Within DFT-LDA, Sn₂CSe₆ [C222] (at 1.5 GPa) is found to have a cell volume per atom of 30.3 Å3/atom.
Ti₂Rh₅Co₂Al₅ [P4mm] was studied in SevenNet-l3i5 (machine-learned potential), where its lowest ω_opt(Γ) (< 0 if imaginary) equals 50.33 cm⁻¹.